First-principles data

SbFeO2F2 [C2/c], point defect Ge_Sb, 1/6 substitution; GGA-PBEsol (remark: doubtful); net spin moment of the cell 0.023 μB; largest spin moment on one atom 3.838 μB